Relaxed structures from a DFT study of an adatom of In on free-standing monolayer GaS

They can include metastable forms and reference structures, such as a clean host or a free molecule. Learned potentials proposed many of the starting structures, and made any amorphous part.

A slab (Ga72InS72, net moment 1 μB), relaxed in HSE06:
145
Lattice="21.5908 0 0 -10.7954 18.6982 0 0 0 21" pbc="T T F"
S 14.346 2.032 7.002
S 16.208 5.258 7.002
S -0.035 2.094 7.137
S 3.582 2.081 7.114
S 7.184 2.077 7.1
S 10.777 2.074 7.086
S 17.926 2.116 7.085
S -1.8 5.189 7.129
S 1.795 5.196 7.116
S 5.392 5.195 7.109
S 8.991 5.194 7.092
S 12.595 5.193 7.077
S -3.593 8.328 7.101
S -0.001 8.308 7.116
S 3.596 8.31 7.115
S 7.193 8.313 7.104
S 10.792 8.315 7.092
S 14.388 8.328 7.086
S -5.4 11.437 7.1
S -1.798 11.431 7.108
S 1.799 11.427 7.116
S 5.396 11.429 7.115
S 8.992 11.431 7.109
S 12.588 11.438 7.1
S -7.203 14.548 7.107
S -3.602 14.545 7.107
S -0.003 14.54 7.108
S 3.6 14.545 7.116
S 7.193 14.545 7.116
S 10.784 14.556 7.114
S 1.787 17.646 7.101
S -8.998 17.66 7.095
S -5.405 17.662 7.107
S -1.809 17.656 7.1
S 5.401 17.663 7.129
S 8.964 17.682 7.137
Ga -0.003 0.002 8.143
Ga 12.614 3.106 8.132
Ga 16.058 3.195 8.123
Ga 10.801 6.229 8.148
Ga 14.413 6.222 8.132
Ga 3.593 0.001 8.169
Ga 7.194 0.002 8.167
Ga 10.788 0.004 8.159
Ga 14.377 0.014 8.153
Ga 17.955 0.074 8.182
Ga 1.782 3.121 8.175
Ga 5.394 3.117 8.171
Ga 8.994 3.115 8.159
Ga 19.709 3.111 8.183
Ga -0.004 6.233 8.183
Ga 3.598 6.233 8.179
Ga 7.2 6.232 8.166
Ga 17.972 6.241 8.153
Ga 1.796 9.349 8.181
Ga 5.398 9.349 8.176
Ga 8.998 9.346 8.166
Ga -1.802 9.356 8.176
Ga 12.594 9.352 8.159
Ga 16.186 9.353 8.159
Ga -3.601 12.466 8.171
Ga -0.004 12.467 8.178
Ga 3.597 12.468 8.18
Ga 7.196 12.466 8.179
Ga 10.793 12.468 8.171
Ga 14.391 12.466 8.167
Ga -9 15.586 8.169
Ga -5.4 15.583 8.171
Ga -1.801 15.584 8.171
Ga 1.792 15.581 8.176
Ga 5.396 15.585 8.183
Ga 8.983 15.594 8.175
Ga 7.204 0.002 10.629
Ga 10.795 0.01 10.621
Ga 14.388 0.025 10.618
Ga 17.969 0.058 10.644
Ga 1.846 3.135 10.638
Ga 5.415 3.118 10.632
Ga 9.008 3.115 10.62
Ga 12.634 3.113 10.589
Ga 16.205 3.11 10.572
Ga 19.729 3.108 10.644
Ga -0.001 6.229 10.641
Ga 3.606 6.236 10.641
Ga 7.207 6.231 10.627
Ga 10.806 6.227 10.609
Ga 14.416 6.201 10.589
Ga 17.968 6.226 10.618
Ga -1.804 9.348 10.636
Ga 1.796 9.348 10.642
Ga 5.401 9.347 10.637
Ga 9.002 9.341 10.627
Ga 12.602 9.339 10.62
Ga 16.184 9.344 10.621
Ga 10.803 12.449 10.632
Ga -3.6 12.463 10.632
Ga -0.003 12.467 10.639
Ga 3.597 12.468 10.642
Ga 7.198 12.457 10.641
Ga 14.395 12.458 10.629
Ga 9.004 15.532 10.638
Ga -8.988 15.572 10.632
Ga -5.394 15.579 10.631
Ga -1.798 15.585 10.632
Ga 1.798 15.586 10.636
Ga 5.4 15.585 10.641
Ga -10.756 18.675 10.592
Ga -7.184 18.696 10.632
S 0.015 2.064 11.667
S 3.618 2.074 11.707
S 7.207 2.079 11.696
S 10.805 2.084 11.677
S 14.404 2.085 11.686
S -1.81 5.191 11.692
S 1.804 5.195 11.716
S 5.406 5.194 11.699
S 9.006 5.194 11.685
S 12.606 5.187 11.659
S 16.191 5.181 11.687
S -3.605 8.307 11.688
S -0.003 8.307 11.707
S 3.6 8.311 11.707
S 7.202 8.308 11.697
S 10.8 8.302 11.685
S 14.393 8.299 11.677
S -5.399 11.423 11.695
S -1.802 11.426 11.703
S 1.798 11.428 11.706
S 5.398 11.425 11.706
S 9 11.419 11.699
S 12.599 11.417 11.696
S -7.194 14.539 11.698
S -3.597 14.542 11.698
S -0.001 14.546 11.703
S 3.6 14.548 11.707
S 7.198 14.538 11.716
S 10.808 14.528 11.707
S -8.987 17.654 11.706
S -5.392 17.659 11.698
S -1.796 17.662 11.695
S 1.798 17.667 11.688
S 5.395 17.67 11.692
S 9.015 17.653 11.667
S 18.12 2.004 11.912
In 19.986 0.928 13.998

A slab (Ga72InS72, charge -1), relaxed in r2SCAN+rVV10:
145
Lattice="21.4627 0 0 -10.7314 18.5873 0 0 0 21" pbc="T T F"
S 7.066 14.396 7.016
S 10.818 14.411 6.983
S 3.557 8.233 7.13
S 7.16 8.237 7.127
S 10.75 8.239 7.146
S 1.763 11.348 7.149
S 5.326 11.312 7.106
S 8.947 11.343 7.114
S 12.534 11.342 7.143
S 14.353 2.048 7.236
S 3.586 2.061 7.182
S 7.177 2.059 7.188
S 10.768 2.054 7.205
S 1.774 5.143 7.165
S 5.373 5.146 7.161
S 8.966 5.143 7.168
S 12.549 5.14 7.2
S 16.113 5.149 7.21
S -1.792 5.168 7.173
S -3.583 8.26 7.188
S -0.015 8.254 7.166
S 14.317 8.252 7.176
S -5.365 11.365 7.166
S -1.8 11.365 7.171
S 3.56 14.446 7.166
S -7.145 14.473 7.17
S -3.579 14.47 7.185
S -0.004 14.464 7.182
S 8.974 17.483 7.2
S -5.362 17.566 7.194
S -1.763 17.559 7.2
S 1.836 17.556 7.225
S -0.008 1.999 7.314
S 17.901 2.021 7.296
S 5.441 17.544 7.277
S -8.977 17.591 7.281
Ga 8.952 15.286 8.108
Ga -0.006 6.189 8.247
Ga 3.572 6.179 8.22
Ga 7.169 6.185 8.222
Ga 10.752 6.186 8.243
Ga -5.371 9.304 8.25
Ga -1.794 9.299 8.246
Ga 1.783 9.283 8.219
Ga 5.356 9.264 8.191
Ga 8.95 9.286 8.194
Ga 12.522 9.296 8.233
Ga -3.586 12.4 8.248
Ga -0.007 12.393 8.241
Ga 3.568 12.372 8.211
Ga 7.126 12.377 8.153
Ga 10.734 12.424 8.174
Ga 14.3 12.4 8.229
Ga 12.484 15.47 8.224
Ga 3.582 0.008 8.285
Ga -1.79 3.119 8.291
Ga 1.8 3.088 8.266
Ga 5.377 3.089 8.251
Ga 8.972 3.087 8.259
Ga 12.562 3.077 8.29
Ga 16.125 3.094 8.336
Ga -3.57 6.194 8.275
Ga 14.328 6.195 8.27
Ga 5.386 15.442 8.256
Ga -5.373 15.498 8.262
Ga -1.786 15.49 8.263
Ga 1.799 15.477 8.266
Ga -3.562 18.583 8.265
Ga 0.039 18.578 8.282
Ga 3.649 18.566 8.316
Ga 10.641 18.498 8.43
Ga 7.262 18.529 8.454
Ga 8.675 15.485 10.498
Ga 5.357 9.262 10.626
Ga 8.952 9.293 10.628
Ga 7.112 12.333 10.591
Ga 3.559 12.35 10.65
Ga 10.671 12.512 10.616
Ga 3.591 0.024 10.714
Ga 5.39 3.101 10.689
Ga 8.976 3.091 10.696
Ga 12.569 3.077 10.728
Ga -1.827 3.171 10.703
Ga 1.861 3.179 10.691
Ga -3.58 6.228 10.719
Ga 0.001 6.221 10.687
Ga 3.592 6.211 10.657
Ga 7.176 6.195 10.658
Ga 10.75 6.196 10.68
Ga 14.308 6.238 10.706
Ga -5.385 9.328 10.686
Ga -1.797 9.316 10.682
Ga 1.785 9.29 10.656
Ga 12.494 9.343 10.668
Ga -3.599 12.409 10.685
Ga -0.011 12.396 10.678
Ga 14.273 12.421 10.666
Ga 5.337 15.386 10.708
Ga -5.4 15.505 10.698
Ga -1.798 15.491 10.7
Ga 1.79 15.474 10.702
Ga 12.428 15.516 10.668
Ga -3.554 18.585 10.703
Ga 0.053 18.575 10.719
Ga 3.712 18.558 10.748
Ga 16.125 3.154 10.774
Ga 7.583 17.724 10.756
Ga 21.38 0.021 10.924
S 17.901 2.122 11.726
S 0.059 2.215 11.747
S 5.383 5.179 11.737
S 0 8.288 11.748
S 3.579 8.26 11.729
S 7.162 8.262 11.71
S 10.726 8.269 11.735
S 1.769 11.339 11.738
S 5.338 11.293 11.705
S 8.933 11.359 11.665
S 12.459 11.422 11.71
S 7.09 14.292 11.744
S -7.213 14.481 11.738
S 10.573 14.578 11.679
S 3.607 2.096 11.789
S 7.179 2.071 11.767
S 10.756 2.06 11.786
S 14.35 2.054 11.819
S -1.774 5.237 11.8
S 1.817 5.227 11.768
S 8.957 5.166 11.751
S 12.532 5.169 11.77
S 16.082 5.247 11.813
S -3.589 8.309 11.764
S 14.279 8.317 11.759
S -5.397 11.392 11.754
S -1.805 11.377 11.756
S 3.528 14.378 11.769
S -3.602 14.469 11.765
S -0.017 14.451 11.768
S 5.452 17.429 11.794
S 1.846 17.538 11.779
S -8.901 17.565 11.784
S -5.347 17.567 11.78
S -1.763 17.554 11.776
S 9.089 18.051 12.496
In 19.466 1.726 14.017

A slab (Ga72InS72, charge -1), relaxed in r2SCAN+rVV10:
145
Lattice="21.4627 0 0 -10.7314 18.5873 0 0 0 21" pbc="T T F"
S -3.469 14.394 7.056
S 3.576 2.055 7.322
S 7.145 2.072 7.335
S 10.728 2.066 7.311
S 14.311 2.066 7.316
S 17.892 2.061 7.33
S 1.793 5.146 7.337
S -1.784 5.154 7.322
S 5.367 5.154 7.336
S 8.941 5.163 7.316
S 12.518 5.163 7.317
S 16.097 5.16 7.316
S 0.014 8.241 7.301
S 3.589 8.248 7.316
S -3.575 8.25 7.297
S 7.16 8.257 7.32
S 10.73 8.26 7.315
S 14.306 8.262 7.309
S -1.772 11.326 7.272
S 1.824 11.338 7.265
S -5.372 11.357 7.295
S 5.382 11.354 7.315
S 8.951 11.361 7.334
S 12.51 11.361 7.332
S -7.156 14.449 7.285
S 0.035 14.458 7.273
S 3.6 14.454 7.301
S 7.169 14.46 7.334
S 10.733 14.458 7.311
S -5.361 17.559 7.287
S -1.792 17.561 7.297
S 1.798 17.558 7.297
S 5.375 17.555 7.321
S 0.01 2.057 7.353
S -8.932 17.548 7.403
S 8.955 17.551 7.352
Ga -3.566 12.442 8.287
Ga 0.024 12.378 8.297
Ga -5.224 15.407 8.346
Ga -1.828 15.454 8.288
Ga -1.776 3.09 8.407
Ga 1.823 3.069 8.419
Ga 5.334 3.074 8.413
Ga 8.932 3.095 8.392
Ga 12.514 3.095 8.386
Ga 16.101 3.095 8.392
Ga -3.573 6.193 8.385
Ga 0.009 6.182 8.392
Ga 3.581 6.183 8.4
Ga 7.153 6.19 8.397
Ga 10.725 6.198 8.389
Ga 14.307 6.202 8.385
Ga -5.362 9.304 8.368
Ga -1.779 9.278 8.354
Ga 1.799 9.285 8.368
Ga 5.374 9.288 8.389
Ga 8.947 9.296 8.396
Ga 12.516 9.303 8.39
Ga -7.155 12.427 8.384
Ga 3.589 12.386 8.368
Ga 7.167 12.394 8.398
Ga 10.736 12.429 8.409
Ga 1.806 15.489 8.355
Ga 5.381 15.487 8.391
Ga 8.984 15.474 8.416
Ga -10.719 18.58 8.445
Ga -3.61 18.569 8.387
Ga -0.008 18.578 8.37
Ga 3.581 18.585 8.384
Ga 7.167 18.58 8.406
Ga -8.871 15.483 8.475
Ga -7.114 18.514 8.487
Ga -6.265 16.006 10.423
Ga 0.034 12.373 10.721
Ga -3.621 12.493 10.73
Ga -1.897 15.476 10.73
Ga 14.306 0.002 10.822
Ga -1.788 3.101 10.842
Ga 8.926 3.097 10.826
Ga 12.508 3.095 10.822
Ga 16.094 3.099 10.828
Ga 0 6.194 10.827
Ga 3.576 6.194 10.837
Ga 7.152 6.197 10.832
Ga 10.722 6.2 10.826
Ga 14.304 6.207 10.822
Ga 17.882 6.197 10.822
Ga -1.788 9.244 10.79
Ga -5.364 9.313 10.802
Ga 1.791 9.291 10.808
Ga 5.368 9.293 10.825
Ga 8.942 9.297 10.831
Ga 12.511 9.308 10.823
Ga 3.581 12.391 10.808
Ga 7.156 12.394 10.835
Ga -7.167 12.453 10.826
Ga 1.832 15.513 10.79
Ga 5.369 15.49 10.826
Ga -3.639 18.567 10.828
Ga -0.017 18.576 10.803
Ga 7.152 18.584 10.842
Ga 3.57 0.017 10.906
Ga 21.449 0.008 10.879
Ga 1.803 3.099 10.862
Ga 5.334 3.089 10.858
Ga 10.725 12.428 10.855
Ga -8.946 15.494 10.894
Ga 8.953 15.476 10.859
S -5.339 11.381 11.844
S -1.789 11.366 11.771
S -0.005 14.454 11.773
S -1.796 17.52 11.845
S -0.013 2.091 11.933
S 7.156 2.07 11.898
S 10.723 2.052 11.89
S 14.301 2.067 11.898
S 17.875 2.071 11.91
S -1.797 5.176 11.906
S 1.778 5.187 11.915
S 5.368 5.179 11.912
S 8.943 5.165 11.905
S 12.517 5.164 11.894
S 16.092 5.169 11.897
S -3.58 8.268 11.89
S 0.001 8.268 11.894
S 3.571 8.272 11.898
S 7.151 8.264 11.905
S 10.73 8.259 11.904
S 14.315 8.274 11.888
S 1.779 11.365 11.875
S 5.354 11.359 11.897
S 8.932 11.352 11.909
S 12.516 11.355 11.894
S -3.519 14.423 11.945
S 3.573 14.453 11.893
S 7.131 14.455 11.912
S 1.781 17.553 11.89
S 5.35 17.555 11.905
S 8.913 17.552 11.931
S 3.56 2.142 12.005
S -7.184 14.421 11.983
S 10.663 14.438 11.998
S -8.988 17.581 11.967
S -5.355 17.597 11.983
In -1.897 13.483 13.944

A slab (Ga72InS72, charge -1), relaxed in r2SCAN+rVV10:
145
Lattice="21.4627 0 0 -10.7314 18.5873 0 0 0 21" pbc="T T F"
S -7.081 14.39 7.013
S 10.634 14.406 6.985
S -3.571 8.226 7.125
S 10.699 8.233 7.139
S 14.29 8.231 7.121
S -5.342 11.306 7.102
S -1.778 11.342 7.144
S 8.915 11.336 7.138
S 12.502 11.336 7.11
S 7.096 2.041 7.228
S 10.681 2.047 7.197
S 14.273 2.052 7.181
S 17.863 2.054 7.176
S -1.788 5.137 7.158
S 5.335 5.143 7.202
S 8.901 5.133 7.192
S 12.483 5.136 7.161
S 16.076 5.14 7.156
S 1.778 5.162 7.164
S 0 8.249 7.16
S 7.132 8.246 7.168
S 3.568 8.254 7.179
S 1.786 11.36 7.164
S 5.351 11.359 7.159
S -3.574 14.44 7.161
S -0.011 14.458 7.176
S 3.566 14.464 7.179
S 7.133 14.467 7.165
S -8.986 17.479 7.196
S -1.85 17.549 7.217
S 1.75 17.553 7.193
S 5.349 17.559 7.188
S -0.006 1.994 7.31
S 3.547 2.017 7.288
S -5.455 17.539 7.271
S 8.966 17.585 7.28
Ga 12.498 15.284 8.11
Ga 16.072 3.082 8.245
Ga -0.008 6.182 8.24
Ga 10.697 6.179 8.236
Ga 14.28 6.179 8.216
Ga 17.878 6.172 8.215
Ga -1.798 9.277 8.214
Ga 1.78 9.294 8.239
Ga 5.357 9.297 8.242
Ga 8.927 9.289 8.225
Ga 12.499 9.279 8.189
Ga 16.093 9.258 8.187
Ga -7.141 12.371 8.15
Ga -3.583 12.366 8.206
Ga -0.008 12.387 8.235
Ga 3.573 12.394 8.241
Ga 7.149 12.393 8.223
Ga 10.715 12.415 8.171
Ga -5.401 15.436 8.25
Ga 8.965 15.463 8.222
Ga 17.867 0.002 8.281
Ga 1.777 3.114 8.284
Ga 5.323 3.088 8.327
Ga 8.887 3.07 8.282
Ga 12.478 3.08 8.252
Ga 19.649 3.082 8.26
Ga 3.555 6.188 8.265
Ga 7.121 6.189 8.26
Ga -1.813 15.471 8.26
Ga 1.773 15.484 8.257
Ga 5.36 15.491 8.256
Ga -3.663 18.56 8.308
Ga -0.052 18.571 8.275
Ga 3.549 18.577 8.259
Ga -10.652 18.494 8.427
Ga -7.274 18.527 8.447
Ga -8.693 15.483 10.501
Ga 12.496 9.285 10.623
Ga 16.092 9.256 10.622
Ga -3.574 12.344 10.645
Ga 14.335 12.326 10.588
Ga 10.778 12.502 10.613
Ga 17.858 0.018 10.71
Ga 8.88 3.071 10.72
Ga 12.473 3.084 10.689
Ga 16.059 3.094 10.683
Ga 1.811 3.167 10.696
Ga 19.587 3.173 10.685
Ga -0.015 6.214 10.68
Ga 3.564 6.223 10.71
Ga 7.14 6.23 10.696
Ga 10.699 6.188 10.672
Ga 14.274 6.188 10.652
Ga 17.857 6.204 10.651
Ga -1.8 9.283 10.65
Ga 1.783 9.31 10.675
Ga 5.371 9.32 10.679
Ga 8.954 9.335 10.661
Ga -0.003 12.389 10.673
Ga 3.585 12.402 10.679
Ga 7.176 12.414 10.66
Ga -5.354 15.377 10.702
Ga -1.805 15.468 10.696
Ga 1.784 15.485 10.693
Ga 5.386 15.499 10.692
Ga 9.021 15.508 10.665
Ga -7.594 17.722 10.748
Ga -3.726 18.552 10.74
Ga -0.068 18.568 10.712
Ga 3.541 18.579 10.697
Ga 5.323 3.148 10.764
Ga 0.07 0.019 10.92
S 3.546 2.114 11.718
S -0.074 2.212 11.744
S 12.492 5.159 11.744
S 16.066 5.171 11.731
S -3.592 8.253 11.724
S -0.013 8.281 11.741
S 10.722 8.261 11.728
S 14.287 8.255 11.705
S -5.353 11.287 11.701
S -1.784 11.333 11.732
S 12.515 11.35 11.663
S 1.791 11.371 11.749
S 5.382 11.385 11.747
S 8.988 11.413 11.706
S -7.106 14.285 11.742
S 7.198 14.473 11.733
S 10.873 14.567 11.677
S 7.098 2.048 11.811
S 10.692 2.054 11.779
S 14.27 2.064 11.761
S 17.841 2.09 11.784
S -1.83 5.221 11.762
S 1.761 5.231 11.794
S 5.366 5.24 11.802
S 8.916 5.162 11.762
S 3.575 8.302 11.757
S 7.169 8.309 11.751
S -3.543 14.372 11.763
S 0.002 14.445 11.761
S 3.588 14.462 11.759
S -5.466 17.421 11.786
S -1.861 17.532 11.772
S 1.749 17.548 11.77
S 5.333 17.56 11.775
S 8.889 17.559 11.779
S -9.098 18.048 12.489
In 2.001 1.72 14.015

A slab (Ga72InS72, charge -2, net moment 1 μB), relaxed in r2SCAN+rVV10:
145
Lattice="21.4627 0 0 -10.7314 18.5873 0 0 0 21" pbc="T T F"
S 14.254 2.03 7.023
S 16.094 5.249 6.966
S -0.002 2.033 7.119
S 3.574 2.047 7.091
S 7.137 2.058 7.091
S 10.698 2.057 7.091
S -1.801 5.18 7.114
S 1.771 5.168 7.121
S 5.35 5.17 7.109
S 8.926 5.173 7.095
S 12.511 5.169 7.095
S -3.571 8.272 7.132
S 0.009 8.274 7.14
S 3.576 8.281 7.137
S 7.144 8.285 7.13
S 10.72 8.28 7.114
S 14.299 8.275 7.113
S -5.361 11.36 7.126
S -1.775 11.361 7.141
S 12.516 11.365 7.141
S -7.152 14.444 7.143
S -3.568 14.445 7.133
S -8.934 17.524 7.121
S -5.364 17.536 7.114
S -1.791 17.542 7.118
S 17.91 2.147 7.211
S 1.809 11.388 7.162
S 5.371 11.394 7.171
S 8.933 11.389 7.166
S 0.018 14.461 7.154
S 3.615 14.51 7.205
S 7.158 14.502 7.209
S 10.726 14.468 7.163
S 1.799 17.558 7.158
S 5.432 17.648 7.301
S 8.9 17.589 7.297
Ga 12.528 3.078 8.148
Ga 16.006 3.197 8.13
Ga 0.029 0.01 8.226
Ga 10.73 0.003 8.192
Ga 1.757 3.08 8.174
Ga 5.341 3.088 8.167
Ga 8.925 3.097 8.162
Ga -0.037 6.175 8.207
Ga 3.553 6.195 8.191
Ga 7.141 6.202 8.18
Ga 10.73 6.198 8.167
Ga 14.345 6.174 8.154
Ga 17.866 6.165 8.173
Ga -1.788 9.286 8.212
Ga 1.783 9.307 8.218
Ga 5.358 9.316 8.217
Ga 8.94 9.309 8.207
Ga 12.523 9.29 8.199
Ga 16.098 9.286 8.194
Ga -7.146 12.381 8.211
Ga -3.572 12.38 8.209
Ga 0.004 12.397 8.226
Ga 3.589 12.436 8.25
Ga 10.739 12.408 8.231
Ga -8.94 15.487 8.229
Ga -5.36 15.48 8.202
Ga -1.782 15.487 8.208
Ga 1.798 15.515 8.248
Ga -7.162 18.578 8.184
Ga -3.582 18.584 8.177
Ga 14.312 0.056 8.265
Ga 7.154 12.438 8.258
Ga 8.958 15.512 8.305
Ga 5.398 15.577 8.31
Ga -1.75 3.138 8.39
Ga 17.924 0.187 8.508
Ga 16.081 2.883 10.527
Ga 10.698 0.005 10.63
Ga 1.779 3.092 10.601
Ga 5.344 3.09 10.602
Ga 8.908 3.097 10.596
Ga 12.483 3.082 10.586
Ga -0.04 6.135 10.638
Ga 14.38 6.088 10.597
Ga 17.868 6.094 10.626
Ga 3.558 6.193 10.626
Ga 7.144 6.199 10.616
Ga 10.731 6.195 10.6
Ga 12.545 9.247 10.633
Ga -1.795 9.255 10.647
Ga 8.944 9.3 10.643
Ga 16.1 9.253 10.628
Ga -7.136 12.362 10.647
Ga -3.573 12.365 10.646
Ga -5.355 15.474 10.637
Ga -1.789 15.482 10.645
Ga -10.708 18.557 10.648
Ga -7.15 18.575 10.625
Ga -3.588 18.584 10.614
Ga 14.247 0.038 10.715
Ga 1.777 9.295 10.655
Ga 5.358 9.31 10.653
Ga -0.005 12.382 10.663
Ga 3.584 12.436 10.686
Ga 7.155 12.436 10.696
Ga 10.763 12.369 10.667
Ga -8.925 15.472 10.67
Ga 1.784 15.505 10.683
Ga 9.008 15.473 10.737
Ga 5.408 15.618 10.744
Ga 17.44 0.823 10.858
Ga 19.456 2.959 10.905
S 12.509 5.158 11.647
S 0.077 2.04 11.724
S 3.589 2.057 11.687
S 7.13 2.066 11.679
S 10.664 2.076 11.679
S 14.171 2.105 11.741
S 16.116 5.009 11.674
S 1.791 5.152 11.699
S 5.36 5.158 11.683
S 8.933 5.164 11.674
S -3.59 8.209 11.686
S 0.002 8.246 11.714
S 10.729 8.249 11.7
S 14.325 8.189 11.682
S 3.576 8.259 11.716
S 7.151 8.259 11.707
S -5.354 11.323 11.717
S -1.792 11.333 11.723
S 12.55 11.307 11.72
S 1.792 11.366 11.735
S 5.366 11.367 11.747
S 8.951 11.355 11.732
S -7.124 14.427 11.72
S -3.573 14.437 11.714
S -0.014 14.446 11.735
S -8.887 17.531 11.734
S -5.355 17.544 11.698
S 9.003 17.523 11.675
S -1.819 17.551 11.704
S -1.798 5.171 11.765
S 10.799 14.392 11.78
S 3.586 14.497 11.759
S 7.171 14.479 11.797
S 1.706 17.557 11.751
S 5.301 17.659 11.813
S 18.387 1.807 12.741
In 20.214 0.392 14.034

A slab (Ga72InS72, charge +1), relaxed in HSE06:
145
Lattice="21.5908 0 0 -10.7954 18.6982 0 0 0 21" pbc="T T F"
S 0.011 2.083 7.054
S 3.604 2.08 7.094
S 7.197 2.079 7.096
S 10.792 2.079 7.093
S 14.387 2.08 7.088
S 17.983 2.083 7.05
S -1.799 5.214 7.061
S 1.805 5.198 7.092
S 5.4 5.196 7.097
S 8.995 5.195 7.096
S 12.59 5.197 7.092
S 16.188 5.199 7.088
S -3.601 8.317 7.088
S 0.002 8.316 7.089
S 3.6 8.311 7.096
S 7.197 8.31 7.098
S 10.794 8.311 7.096
S 14.391 8.313 7.093
S -5.399 11.428 7.094
S -1.8 11.429 7.092
S 1.799 11.427 7.094
S 5.398 11.425 7.096
S 8.996 11.424 7.097
S 12.594 11.426 7.096
S -7.195 14.539 7.092
S -3.599 14.543 7.093
S -0.002 14.543 7.092
S 3.595 14.538 7.089
S 7.196 14.536 7.092
S 10.796 14.537 7.094
S -8.979 17.65 7.063
S 5.38 17.649 7.061
S 8.997 17.647 7.054
S -5.393 17.659 7.092
S -1.801 17.66 7.094
S 1.792 17.659 7.088
Ga -1.799 3.129 8.075
Ga 1.804 3.12 8.134
Ga 16.188 3.119 8.128
Ga -3.601 6.243 8.141
Ga 0.002 6.242 8.142
Ga -8.991 15.577 8.146
Ga 5.391 15.575 8.142
Ga 8.995 15.576 8.134
Ga -10.785 18.692 8.077
Ga -7.19 18.696 8.146
Ga 3.589 18.695 8.141
Ga 7.186 18.692 8.075
Ga 7.2 0.002 8.16
Ga 10.791 0.001 8.157
Ga 5.406 3.122 8.161
Ga 8.995 3.12 8.161
Ga 12.584 3.122 8.155
Ga 3.607 6.239 8.16
Ga 7.2 6.235 8.164
Ga 10.791 6.235 8.161
Ga 14.384 6.239 8.155
Ga 5.4 9.348 8.163
Ga 8.996 9.345 8.164
Ga 12.591 9.348 8.161
Ga -5.401 9.353 8.157
Ga -1.8 9.354 8.154
Ga 1.802 9.352 8.159
Ga -7.197 12.462 8.16
Ga -3.599 12.466 8.159
Ga -0.001 12.466 8.159
Ga 3.597 12.462 8.159
Ga 7.196 12.455 8.16
Ga 10.795 12.455 8.161
Ga -5.395 15.58 8.157
Ga -1.8 15.582 8.159
Ga 1.795 15.58 8.154
Ga -1.801 3.156 10.527
Ga -10.76 18.678 10.529
Ga 7.162 18.68 10.527
Ga 3.61 0.001 10.608
Ga 7.2 0.002 10.622
Ga 10.791 0.002 10.619
Ga 14.38 0.001 10.604
Ga 1.849 3.146 10.603
Ga 5.412 3.124 10.623
Ga 8.996 3.12 10.624
Ga 12.579 3.124 10.618
Ga 16.142 3.146 10.596
Ga -3.606 6.244 10.604
Ga 0.007 6.244 10.605
Ga 3.612 6.243 10.623
Ga 7.201 6.235 10.626
Ga 10.791 6.236 10.624
Ga 14.379 6.243 10.618
Ga 5.4 9.348 10.625
Ga 8.996 9.344 10.626
Ga 12.591 9.348 10.624
Ga -5.401 9.352 10.619
Ga -1.8 9.353 10.616
Ga 1.802 9.352 10.621
Ga 7.195 12.449 10.623
Ga 10.796 12.449 10.623
Ga -7.197 12.462 10.622
Ga -3.599 12.466 10.621
Ga -0.001 12.466 10.621
Ga 3.597 12.462 10.621
Ga 8.995 15.524 10.603
Ga -8.991 15.571 10.608
Ga -5.395 15.58 10.619
Ga -1.8 15.582 10.621
Ga 1.796 15.581 10.616
Ga 5.392 15.57 10.605
S -0.022 2.066 11.62
S 18.01 2.068 11.617
S 8.995 17.684 11.62
S 3.599 2.077 11.686
S 7.198 2.078 11.693
S 10.795 2.077 11.69
S 14.392 2.077 11.68
S -1.8 5.181 11.661
S 1.798 5.197 11.686
S 5.399 5.195 11.694
S 8.996 5.194 11.694
S 12.593 5.195 11.69
S 16.193 5.196 11.68
S -3.598 8.306 11.682
S -0.002 8.306 11.683
S 3.598 8.312 11.693
S 7.197 8.31 11.695
S 10.795 8.31 11.694
S 14.394 8.311 11.69
S -5.398 11.426 11.689
S -1.8 11.425 11.687
S 1.799 11.427 11.689
S 5.396 11.427 11.693
S 8.996 11.425 11.694
S 12.595 11.426 11.693
S -7.201 14.546 11.685
S -3.6 14.544 11.688
S 0.001 14.544 11.687
S 3.601 14.547 11.683
S 7.193 14.543 11.685
S 10.796 14.543 11.686
S -9.009 17.666 11.667
S -5.402 17.662 11.685
S -1.799 17.66 11.689
S 1.803 17.661 11.682
S 5.409 17.667 11.661
In 19.795 1.038 13.95
